{"formula": "Ti2PtSiGe", "sg": "Pmc21, no. 26", "xc": "HSE06", "longitudinal sound velocity v_l (polycrystalline) [km/s]": 5.906, "shear sound speed (polycrystalline) [km/s]": 3.288, "Θ_D (elastic) [K]": 441.5}
{"formula": "Sc6Al2N", "sg": "Fm-3m, no. 225", "xc": "PET-OMAD-S (machine-learned potential)", "longitudinal sound velocity v_l (polycrystalline) [km/s]": 6.742, "shear sound speed (polycrystalline) [km/s]": 4.047, "Θ_D (elastic) [K]": 500.3}
{"formula": "ZrTi3Ta2Ge4", "sg": "Amm2, no. 38", "xc": "PBEsol", "longitudinal sound velocity v_l (polycrystalline) [km/s]": 5.696, "shear sound speed (polycrystalline) [km/s]": 3.295, "Θ_D (elastic) [K]": 429.6}
{"formula": "ZnIn2Se2S2", "sg": "Cmm2, no. 35", "xc": "PBEsol", "longitudinal sound velocity v_l (polycrystalline) [km/s]": 3.771, "shear sound speed (polycrystalline) [km/s]": 2.094, "Θ_D (elastic) [K]": 237.6}